| Formula | System | Method | Remark | Net spin on all the Co atoms [electrons] | Net spin on all the O atoms [electrons] | Net spin on all the Sr atoms [electrons] | Net spin on all the Ti atoms [electrons] |
|---|---|---|---|---|---|---|---|
| tetragonal strontium titanium oxide | cobalt substitutional on titanium (Co_{Ti}), net charge -2, spin state S = 3/2, defect symmetry ~Ci | DD-PBE0 on HSE06 geometries | some of the distortion may be the host's own | 2.69 | 0.26 | -0.01 | 0.06 |